1. bare Ge(100), with buckled dimers (p(2×2)), Cl atom (bonded to Ge of the surface) of reacted BCl3 (split into BCl2 (on Ge) and Cl (on Ge)), coverage 0.78 per nm²: r2SCAN on r2SCAN+rVV10 geometries (remark: other products may be lower) Bader charge of Cl (ground state) -0.57 e, Bader charge of Cl (with the core hole, counting its charge) 0.07 e, adsorbate's gain of Bader electrons with the core hole (which overstates the charge transfer) 0.31
2. reaction H2* + I* → HI* + H* on Mo/N-terminated β-Mo2N(001): rev-vdW-DF2 (remark: not checked against measurements) reaction energy (each species adsorbed separately) 1.98 eV